Computed values

ZnAl4As4Se [R3m], (11-20) surface, d_slab = 8.0 Å
functional: LDA
remark: doubtful: it includes the strain energy of another functional's geometry
surface energy: 0.81 J/m²